DFT results

| Formula | Symmetry | Theory | Theoretical band-gap energy [eV] |
|---|---|---|---|
| BaO5Sr4 | C2/m | HSE06 | 4.40 |
| AcKS3Zn | P21/m | HSE06 | 3.60 |